Relaxed structures from a DFT study of C on Si's site near the interface of nitrided SiO2 on 4H-SiC(11-20)

They can include metastable forms and reference structures, such as a clean host or a free molecule. Learned potentials proposed many of the starting structures, and made any amorphous part.

A periodic cell (C69H4N12O60Si106), relaxed in r2SCAN:
251
Lattice="10.6618 0 0 0 10.0772 0 0.2082 1.0451 27.3764" pbc="T T T"
Si 2.632 0.173 0.61
C 2.722 2.134 0.572
Si 0.946 2.885 0.647
Si 8.017 0.403 0.74
Si 9.947 5.391 0.701
Si 6.199 7.819 0.726
C 6.303 9.692 0.713
Si 6.267 2.857 0.793
Si 4.587 5.29 0.79
Si 0.933 7.845 0.794
N 7.852 2.154 0.923
N 0.873 4.648 0.867
N 6.212 4.61 0.909
N 4.624 7.042 0.924
N 10.009 7.139 0.939
N 1.003 9.608 0.865
C 0.04 2.131 2.144
C 8.932 4.672 2.143
C 3.617 9.662 2.139
Si 0.074 0.242 2.185
Si 5.374 0.268 2.21
Si 3.581 2.748 2.212
Si 8.91 2.781 2.191
C 3.58 4.645 2.231
Si 1.817 5.276 2.218
Si 7.162 5.288 2.212
C 1.872 7.157 2.241
C 7.203 7.175 2.171
Si 3.643 7.757 2.225
Si 8.978 7.802 2.22
C 8.961 9.703 2.174
C 5.346 2.15 2.255
Si 2.719 0.22 3.722
Si 8.066 0.253 3.748
C 2.693 2.12 3.737
Si 0.918 2.754 3.732
Si 6.293 7.804 3.748
C 6.283 9.696 3.738
C 8.062 2.157 3.766
Si 6.269 2.772 3.774
C 0.934 4.646 3.762
C 6.281 4.665 3.771
Si 4.49 5.278 3.774
Si 9.821 5.283 3.751
C 4.508 7.179 3.785
C 9.832 7.183 3.805
Si 0.957 7.796 3.78
C 0.938 9.688 3.753
Si 0.058 0.239 5.292
Si 5.394 0.242 5.281
C 0.047 2.133 5.281
C 5.38 2.14 5.3
Si 3.597 2.756 5.285
Si 8.938 2.759 5.308
C 3.602 4.647 5.303
C 8.939 4.66 5.298
Si 1.819 5.274 5.302
Si 7.164 5.289 5.299
C 1.821 7.171 5.325
C 7.174 7.181 5.28
Si 3.622 7.798 5.319
Si 8.938 7.809 5.347
C 3.613 9.688 5.276
C 8.944 9.689 5.284
C 2.707 2.138 6.826
C 8.053 2.104 6.846
Si 0.926 2.754 6.825
Si 6.278 2.758 6.835
C 0.925 4.654 6.835
C 6.287 4.659 6.84
Si 4.507 5.277 6.835
Si 6.333 7.808 6.833
C 0.947 9.686 6.831
C 6.277 9.688 6.816
Si 2.718 10.32 6.821
Si 8.063 10.27 6.837
Si 9.809 5.309 6.857
C 4.542 7.173 6.851
Si 0.915 7.805 6.864
C 9.737 7.242 6.998
C 7.373 7.24 8.346
Si 5.388 10.321 8.349
C 5.376 2.137 8.355
C 10.695 2.099 8.359
Si 8.935 2.74 8.367
Si 3.6 2.761 8.365
C 3.607 4.648 8.362
C 8.939 4.618 8.357
Si 1.832 5.282 8.359
Si 7.207 5.31 8.359
C 1.853 7.175 8.353
Si 3.627 7.802 8.364
C 8.951 7.799 8.353
C 8.946 9.482 8.356
C 3.611 9.691 8.359
Si 10.702 10.267 8.371
C 9.742 7.238 9.709
Si 0.922 7.801 9.848
C 2.704 2.139 9.908
C 8.049 2.102 9.891
Si 0.919 2.75 9.895
Si 6.274 2.76 9.879
C 0.924 4.651 9.884
C 6.287 4.659 9.883
Si 4.51 5.281 9.886
Si 9.804 5.302 9.857
C 4.547 7.177 9.88
Si 6.339 7.808 9.863
C 0.949 9.683 9.918
C 6.279 9.688 9.876
Si 2.721 10.318 9.902
Si 8.065 10.268 9.878
C 10.704 2.126 11.435
C 5.384 2.152 11.412
Si 8.922 2.741 11.441
Si 3.592 2.768 11.446
C 8.925 4.646 11.418
C 3.62 4.661 11.421
Si 1.829 5.266 11.41
Si 7.153 5.289 11.427
C 1.833 7.173 11.375
C 7.178 7.184 11.407
Si 3.636 7.799 11.419
Si 8.954 7.807 11.357
C 3.613 9.696 11.444
C 8.941 9.69 11.432
Si 5.401 10.325 11.404
Si 10.717 10.306 11.466
Si 9.846 5.28 12.929
C 9.89 7.167 12.89
Si 0.997 7.787 12.941
C 6.294 9.695 12.943
C 2.668 2.144 13.029
C 8.021 2.129 13.025
Si 0.892 2.72 13
Si 6.252 2.773 12.969
C 0.932 4.623 12.959
C 6.267 4.663 13.003
Si 4.481 5.291 12.983
C 4.549 7.174 12.996
Si 6.318 7.8 12.959
Si 2.708 10.336 12.994
Si 8.071 10.3 12.995
C 0.953 9.675 13.065
N 5.226 2.143 14.248
N 2.011 7.104 14.211
N 10.577 2.003 14.315
N 3.493 4.626 14.299
N 7.327 7.139 14.254
N 9.015 9.576 14.327
Si 1.883 5.369 14.391
Si 7.243 5.381 14.449
Si 8.942 7.816 14.387
Si 5.35 10.456 14.363
Si 8.994 2.767 14.521
Si 3.644 2.874 14.46
C 9.002 4.671 14.524
Si 3.585 7.821 14.461
C 3.652 9.686 14.472
Si 10.602 10.326 14.554
H 3.141 10.04 15.377
O 6.353 10.117 15.575
O 0.924 5.15 15.713
O 9.67 7.116 15.689
H 8.41 2.277 15.79
O 6.464 4.933 15.794
Si 9.986 5.505 15.891
O 4.171 7.312 15.89
O 3.144 2.521 15.989
O 0.441 9.897 16.075
O 4.153 4.679 17.114
Si 5.737 5.048 17.214
Si 6.388 10.011 17.157
Si 3.331 3.32 17.406
O 9.537 5.087 17.39
Si 4.627 7.59 17.413
O 5.123 9.116 17.605
O 7.763 9.329 17.591
Si 0.529 9.971 17.71
O 6.404 1.406 17.773
O 5.834 6.564 17.752
O 0.389 1.443 18.118
O 1.897 3.578 18.075
O 6.406 3.996 18.236
O 1.952 9.435 18.267
O 3.415 7.329 18.449
O 4.216 2.505 18.505
O 10.074 9.146 18.564
Si 5.825 2.565 18.709
Si 0.934 2.666 19.005
Si 9.865 5.033 18.973
Si 8.521 9.284 19.011
O 0.432 6.043 19.313
Si 2.744 8.501 19.336
O 10.303 3.542 19.417
O 7.884 8.029 19.804
O 8.61 5.499 19.896
O 8.263 10.594 19.941
O 3.95 9.295 20.059
O 6.304 2.334 20.219
O 1.788 2.168 20.281
O 1.786 7.903 20.499
Si 0.658 6.783 20.741
Si 8.429 6.865 20.771
Si 7.203 1.21 20.961
O 9.899 7.4 21.232
Si 4.558 9.778 21.472
O 6.142 10.152 21.454
Si 2.341 1.835 21.748
O 3.735 1.04 21.818
O 1.033 5.708 21.901
O 7.465 6.625 22.037
O 8.05 1.966 22.122
O 1.175 0.968 22.479
O 4.302 8.595 22.545
O 2.647 3.162 22.631
O 9.68 4.116 22.648
O 7 4.222 22.948
Si 8.323 3.279 23.043
Si 0.18 5.155 23.168
Si 6.84 5.8 23.3
O 5.303 6.314 23.56
Si 4.937 7.89 23.849
O 10.179 6.365 23.983
O 6.39 8.54 24.069
Si 1.021 10.842 24.077
Si 2.317 3.391 24.199
O 1.205 4.544 24.248
O 10.132 10.724 24.445
O 1.903 9.584 24.537
O 8.583 2.79 24.573
O 7.69 5.989 24.676
O 1.65 2.058 24.826
O 7.559 10.529 25.03
O 3.602 3.748 25.096
Si 9.098 6.664 25.126
O 4.003 8.223 25.143
O 8.886 8.265 25.057
Si 8.894 1.338 25.204
Si 7.43 8.939 25.21
Si 2.845 9.171 25.783
Si 4.044 3.997 26.628
O 9.536 6.138 26.595
O 6.907 8.4 26.636
O 3.39 10.491 26.625
O 9.172 1.324 26.791
O 5.597 3.478 26.84
H 0.41 3.622 26.789
O 1.883 8.37 26.813
O 4.113 5.625 26.855
H 5.974 11.083 27.198

A periodic cell (C69H4N12O60Si106, charge +1, net moment 1 μB), relaxed in r2SCAN:
251
Lattice="10.6618 0 0 0 10.0772 0 0.2082 1.0451 27.3764" pbc="T T T"
Si 2.641 0.165 0.597
C 2.732 2.124 0.566
Si 0.957 2.872 0.634
Si 8.023 0.394 0.725
Si 9.959 5.377 0.676
Si 6.205 7.81 0.712
C 6.31 9.683 0.708
Si 6.275 2.847 0.782
Si 4.596 5.28 0.778
Si 0.945 7.835 0.771
N 7.859 2.143 0.916
N 0.883 4.635 0.858
N 6.22 4.599 0.904
N 4.633 7.031 0.918
N 10.019 7.128 0.906
N 1.012 9.597 0.859
C 0.049 2.119 2.137
C 8.943 4.658 2.126
C 3.624 9.653 2.135
Si 0.082 0.23 2.172
Si 5.381 0.259 2.2
Si 3.589 2.738 2.202
Si 8.919 2.768 2.175
C 3.591 4.635 2.226
Si 1.828 5.264 2.203
Si 7.174 5.278 2.198
C 1.884 7.145 2.225
C 7.213 7.166 2.162
Si 3.654 7.748 2.211
Si 8.986 7.792 2.177
C 8.968 9.692 2.165
C 5.355 2.141 2.251
Si 2.726 0.212 3.712
Si 8.071 0.241 3.734
C 2.703 2.111 3.734
Si 0.926 2.741 3.721
Si 9.83 5.263 3.724
C 9.845 7.168 3.749
Si 6.305 7.795 3.735
C 0.945 9.675 3.749
C 6.29 9.686 3.737
C 8.068 2.138 3.754
Si 6.278 2.763 3.764
C 0.945 4.634 3.754
C 6.295 4.657 3.766
Si 4.504 5.268 3.763
C 4.53 7.17 3.774
Si 0.974 7.783 3.756
Si 0.064 0.227 5.282
Si 5.397 0.244 5.272
C 0.054 2.116 5.276
C 5.392 2.14 5.301
Si 3.607 2.749 5.278
Si 8.942 2.731 5.29
C 3.62 4.638 5.3
C 8.94 4.621 5.271
Si 1.84 5.257 5.287
Si 7.176 5.277 5.291
C 1.873 7.158 5.293
C 7.187 7.173 5.288
Si 3.655 7.795 5.301
Si 8.948 7.798 5.272
C 3.619 9.683 5.276
C 8.948 9.676 5.289
C 9.924 7.104 6.686
C 2.718 2.127 6.825
C 8.057 2.091 6.848
Si 0.939 2.73 6.816
Si 6.283 2.76 6.836
C 0.953 4.618 6.827
C 6.3 4.673 6.849
Si 9.845 5.246 6.797
Si 4.513 5.278 6.833
Si 0.977 7.797 6.817
Si 6.339 7.825 6.832
C 0.943 9.675 6.835
C 6.269 9.693 6.821
Si 2.723 10.317 6.818
Si 8.048 10.258 6.834
C 4.555 7.176 6.861
C 8.949 4.633 8.338
C 5.375 2.146 8.36
C 10.691 2.09 8.359
Si 8.937 2.742 8.361
Si 3.596 2.767 8.364
C 3.607 4.655 8.363
Si 1.828 5.279 8.352
Si 7.218 5.313 8.373
C 1.841 7.176 8.352
C 7.392 7.28 8.393
Si 3.623 7.808 8.366
C 8.918 9.458 8.402
C 3.606 9.695 8.367
Si 5.378 10.333 8.352
Si 10.708 10.258 8.385
C 8.759 7.939 8.675
C 9.689 7.279 9.714
Si 0.916 7.828 9.848
C 8.043 2.129 9.899
C 2.696 2.155 9.911
Si 0.908 2.76 9.898
Si 6.261 2.776 9.886
C 0.907 4.674 9.883
C 6.285 4.677 9.89
Si 4.499 5.287 9.891
Si 9.781 5.309 9.856
C 4.527 7.186 9.892
Si 6.289 7.835 9.919
C 0.944 9.697 9.931
C 6.265 9.705 9.89
Si 2.717 10.334 9.91
Si 8.032 10.316 9.931
C 10.695 2.143 11.441
C 5.374 2.17 11.419
C 3.608 4.677 11.425
C 8.914 4.666 11.423
Si 1.815 5.28 11.416
Si 7.139 5.3 11.444
C 1.807 7.188 11.378
C 7.163 7.199 11.427
Si 3.615 7.815 11.436
Si 8.924 7.836 11.428
C 8.93 9.71 11.45
Si 5.382 10.347 11.425
Si 3.579 2.784 11.456
Si 8.915 2.76 11.458
C 3.6 9.712 11.454
Si 10.713 10.326 11.485
Si 9.836 5.294 12.944
C 9.877 7.184 12.912
C 8.012 2.149 13.036
C 2.659 2.161 13.037
Si 0.883 2.736 13.013
Si 6.24 2.79 12.983
C 0.921 4.64 12.964
C 6.254 4.679 13.013
Si 4.467 5.306 12.995
C 4.531 7.19 13.004
Si 0.986 7.806 12.956
Si 6.297 7.818 12.989
C 6.282 9.712 12.954
Si 8.057 10.323 13.026
Si 2.697 10.354 13.01
C 0.941 9.692 13.075
N 1.999 7.119 14.215
N 10.566 2.019 14.322
N 5.215 2.159 14.254
N 3.48 4.641 14.304
N 7.313 7.154 14.272
N 9.005 9.594 14.343
Si 1.872 5.384 14.403
Si 8.924 7.835 14.422
Si 5.338 10.474 14.384
Si 8.986 2.786 14.539
Si 3.633 2.889 14.476
C 8.992 4.689 14.532
Si 7.231 5.392 14.469
Si 3.572 7.837 14.479
C 3.64 9.703 14.484
Si 10.596 10.343 14.575
H 3.13 10.055 15.392
O 6.352 10.13 15.579
O 0.913 5.164 15.718
O 9.661 7.128 15.707
H 8.398 2.292 15.802
O 6.453 4.934 15.803
Si 9.976 5.515 15.91
O 4.169 7.316 15.891
O 3.134 2.531 15.996
O 0.442 9.902 16.079
O 4.147 4.684 17.117
Si 5.729 5.051 17.231
Si 6.385 10.018 17.168
Si 3.325 3.326 17.422
O 9.522 5.083 17.396
Si 4.622 7.595 17.421
O 5.114 9.123 17.596
O 7.759 9.328 17.59
Si 0.529 9.975 17.722
O 6.398 1.415 17.773
O 5.831 6.572 17.752
O 0.383 1.449 18.113
O 1.887 3.583 18.079
O 6.401 4 18.246
O 1.953 9.441 18.27
O 3.404 7.33 18.443
O 4.212 2.509 18.512
O 10.07 9.143 18.559
Si 5.822 2.567 18.722
Si 0.927 2.666 19.01
Si 9.857 5.031 18.983
Si 8.519 9.281 19.013
O 0.423 6.044 19.308
Si 2.74 8.501 19.34
O 10.295 3.539 19.421
O 7.881 8.025 19.801
O 8.601 5.496 19.9
O 8.262 10.594 19.936
O 3.957 9.283 20.055
O 6.304 2.331 20.227
O 1.788 2.162 20.276
O 1.78 7.904 20.497
Si 0.654 6.781 20.739
Si 8.425 6.864 20.774
Si 7.206 1.203 20.965
O 9.896 7.397 21.231
Si 4.562 9.769 21.469
O 6.146 10.142 21.451
Si 2.344 1.827 21.742
O 3.739 1.032 21.808
O 1.034 5.699 21.889
O 7.462 6.622 22.039
O 8.056 1.953 22.125
O 1.178 0.96 22.472
O 4.305 8.587 22.542
O 2.652 3.155 22.622
O 9.689 4.102 22.643
O 7.008 4.212 22.945
Si 8.331 3.269 23.04
Si 0.186 5.144 23.158
Si 6.841 5.788 23.296
O 5.305 6.301 23.56
Si 4.946 7.879 23.841
O 10.182 6.355 23.97
O 6.4 8.528 24.06
Si 1.028 10.834 24.068
Si 2.321 3.383 24.189
O 1.213 4.539 24.243
O 10.141 10.708 24.442
O 1.915 9.579 24.528
O 8.592 2.78 24.573
O 7.691 5.978 24.674
O 1.654 2.051 24.82
O 7.566 10.517 25.033
O 3.608 3.736 25.089
Si 9.102 6.651 25.111
O 4.02 8.216 25.142
O 8.896 8.252 25.055
Si 8.903 1.326 25.195
Si 7.44 8.926 25.2
Si 2.86 9.164 25.768
Si 4.051 3.986 26.614
O 9.544 6.116 26.58
O 6.917 8.388 26.63
O 3.402 10.482 26.621
O 9.184 1.312 26.786
O 5.603 3.466 26.835
H 0.416 3.607 26.781
O 1.901 8.359 26.801
O 4.12 5.614 26.85
H 5.98 11.073 27.191

A periodic cell (C69H4N12O60Si106, charge +1, net moment 1 μB), relaxed in r2SCAN:
251
Lattice="10.6618 0 0 0 10.0772 0 0.2082 1.0451 27.3764" pbc="T T T"
Si 2.633 0.173 0.598
C 2.724 2.134 0.565
Si 0.95 2.886 0.635
Si 8.019 0.402 0.727
Si 9.949 5.391 0.691
Si 6.2 7.819 0.714
C 6.305 9.692 0.708
Si 6.268 2.857 0.782
Si 4.588 5.29 0.78
Si 0.935 7.846 0.788
N 7.853 2.154 0.919
N 0.874 4.648 0.864
N 6.212 4.609 0.906
N 4.626 7.041 0.924
N 10.012 7.138 0.945
N 1.005 9.608 0.865
C 0.041 2.132 2.139
C 8.934 4.673 2.14
C 3.617 9.663 2.135
Si 0.075 0.243 2.176
Si 5.374 0.268 2.199
C 5.347 2.15 2.25
Si 3.582 2.747 2.2
Si 8.913 2.781 2.178
C 3.582 4.645 2.226
Si 1.819 5.277 2.208
Si 7.164 5.288 2.202
C 1.873 7.158 2.243
C 7.203 7.175 2.168
Si 3.643 7.758 2.217
Si 8.977 7.803 2.214
C 8.962 9.703 2.17
Si 2.72 0.221 3.712
Si 8.068 0.249 3.735
C 2.695 2.121 3.732
Si 0.92 2.754 3.721
Si 9.826 5.286 3.735
Si 6.29 7.804 3.733
C 6.284 9.695 3.735
C 8.064 2.154 3.758
Si 6.269 2.768 3.763
C 0.936 4.647 3.758
C 6.282 4.662 3.766
Si 4.49 5.277 3.764
C 4.507 7.178 3.783
C 9.834 7.186 3.814
Si 0.959 7.8 3.776
C 0.939 9.69 3.752
Si 0.06 0.241 5.286
Si 5.392 0.239 5.272
C 0.048 2.135 5.28
C 5.379 2.138 5.295
Si 3.597 2.755 5.275
Si 8.941 2.762 5.288
C 3.603 4.648 5.3
C 8.939 4.662 5.287
Si 1.824 5.277 5.289
Si 7.161 5.285 5.286
C 1.818 7.173 5.33
C 7.173 7.176 5.271
Si 3.626 7.8 5.314
Si 8.924 7.805 5.341
C 3.614 9.686 5.273
C 8.945 9.688 5.288
C 2.712 2.136 6.822
C 8.044 2.142 6.825
Si 0.938 2.757 6.813
Si 6.266 2.762 6.825
C 0.935 4.657 6.83
C 6.281 4.662 6.833
Si 9.817 5.249 6.84
Si 4.501 5.28 6.83
Si 6.347 7.804 6.815
C 0.943 9.684 6.833
C 6.284 9.686 6.817
Si 2.724 10.317 6.814
Si 8.046 10.322 6.801
C 4.554 7.175 6.853
Si 0.927 7.801 6.875
C 9.72 7.217 7.03
C 7.418 7.215 8.345
Si 5.391 10.321 8.348
C 5.38 2.139 8.354
C 10.718 2.137 8.358
Si 8.936 2.722 8.367
Si 3.601 2.758 8.364
C 3.609 4.646 8.361
C 8.94 4.602 8.356
Si 1.839 5.279 8.358
Si 7.193 5.251 8.359
C 1.867 7.171 8.351
C 8.955 7.45 8.35
Si 3.641 7.806 8.363
C 3.615 9.692 8.358
C 8.946 9.835 8.356
Si 0.079 10.317 8.37
C 9.724 7.212 9.674
Si 0.934 7.798 9.834
C 2.709 2.137 9.91
C 8.039 2.14 9.912
Si 0.931 2.753 9.905
Si 6.262 2.763 9.888
C 0.933 4.654 9.888
C 6.281 4.662 9.889
Si 9.811 5.243 9.874
Si 4.504 5.283 9.889
C 4.56 7.179 9.876
Si 6.352 7.804 9.878
C 0.945 9.681 9.914
C 6.286 9.686 9.873
Si 2.727 10.315 9.906
Si 8.048 10.321 9.912
C 5.382 2.149 11.415
C 10.704 2.128 11.435
C 8.925 4.648 11.429
C 3.621 4.662 11.422
Si 1.833 5.269 11.421
Si 7.15 5.286 11.439
C 1.83 7.175 11.367
C 7.177 7.18 11.414
Si 3.64 7.8 11.422
Si 8.939 7.803 11.357
C 3.614 9.694 11.445
C 8.942 9.689 11.425
Si 5.399 10.321 11.41
Si 8.923 2.744 11.462
Si 3.592 2.767 11.455
Si 10.72 10.307 11.471
Si 9.85 5.284 12.941
C 9.89 7.17 12.876
Si 0.998 7.791 12.94
C 6.295 9.694 12.944
C 2.67 2.145 13.032
C 8.023 2.127 13.032
Si 0.895 2.72 13.009
Si 6.252 2.77 12.978
C 0.934 4.624 12.962
C 6.268 4.661 13.006
Si 4.482 5.291 12.991
C 4.548 7.174 12.995
Si 6.315 7.801 12.971
Si 2.709 10.337 13.001
Si 8.072 10.297 13.005
C 0.954 9.677 13.063
N 5.226 2.142 14.249
N 2.01 7.104 14.203
N 10.578 2.002 14.316
N 3.493 4.626 14.298
N 7.33 7.137 14.254
N 9.018 9.575 14.325
Si 1.885 5.37 14.399
Si 8.943 7.817 14.389
Si 5.352 10.456 14.374
Si 8.998 2.769 14.535
Si 3.645 2.874 14.472
C 9.004 4.673 14.527
Si 7.244 5.379 14.46
Si 3.584 7.822 14.467
C 3.652 9.686 14.474
Si 10.606 10.326 14.564
H 3.142 10.04 15.381
O 6.363 10.114 15.572
O 0.926 5.15 15.714
O 9.682 7.117 15.677
H 8.411 2.277 15.799
O 6.459 4.927 15.794
Si 9.989 5.507 15.901
O 4.173 7.303 15.884
O 3.143 2.519 15.992
O 0.447 9.89 16.073
O 4.152 4.675 17.109
Si 5.734 5.043 17.221
Si 6.388 10.008 17.161
Si 3.329 3.318 17.416
O 9.53 5.092 17.391
Si 4.625 7.586 17.413
O 5.116 9.114 17.588
O 7.762 9.324 17.592
O 5.834 6.562 17.747
Si 0.532 9.967 17.716
O 6.395 1.406 17.764
O 0.387 1.442 18.105
O 1.89 3.576 18.072
O 6.406 3.991 18.236
O 1.956 9.434 18.268
O 3.407 7.323 18.437
O 4.214 2.505 18.511
O 10.073 9.14 18.558
Si 5.824 2.56 18.714
Si 0.926 2.662 19.002
Si 9.859 5.03 18.979
Si 8.522 9.279 19.014
O 0.428 6.036 19.314
Si 2.744 8.494 19.336
O 10.292 3.534 19.408
O 7.883 8.025 19.803
O 8.603 5.495 19.897
O 8.266 10.592 19.938
O 3.962 9.274 20.053
O 6.307 2.327 20.219
O 1.779 2.162 20.275
O 1.785 7.898 20.496
Si 0.657 6.778 20.742
Si 8.427 6.863 20.774
Si 7.206 1.202 20.963
O 9.898 7.394 21.232
Si 4.561 9.77 21.466
O 6.145 10.143 21.452
Si 2.341 1.827 21.739
O 3.736 1.034 21.797
O 1.035 5.702 21.899
O 7.463 6.623 22.039
O 8.05 1.958 22.125
O 1.179 0.957 22.475
O 4.298 8.596 22.548
O 2.649 3.153 22.623
O 9.679 4.112 22.645
O 7 4.216 22.949
Si 8.323 3.275 23.04
Si 0.181 5.147 23.164
Si 6.837 5.794 23.298
O 5.303 6.31 23.563
Si 4.938 7.886 23.846
O 10.183 6.357 23.983
O 6.391 8.538 24.067
Si 1.024 10.835 24.07
Si 2.318 3.382 24.189
O 1.204 4.532 24.246
O 10.136 10.718 24.443
O 1.899 9.574 24.538
O 8.585 2.788 24.574
O 7.688 5.985 24.677
O 1.658 2.047 24.823
O 7.561 10.525 25.04
O 3.603 3.743 25.088
Si 9.097 6.66 25.117
O 4.008 8.218 25.148
O 8.89 8.261 25.056
Si 8.898 1.335 25.197
Si 7.434 8.934 25.203
Si 2.847 9.165 25.776
Si 4.045 3.995 26.613
O 9.534 6.137 26.593
O 6.912 8.394 26.634
O 3.392 10.485 26.625
O 9.18 1.324 26.789
O 5.598 3.477 26.835
H 0.407 3.621 26.782
O 1.89 8.366 26.818
O 4.113 5.623 26.852
H 5.977 11.081 27.19
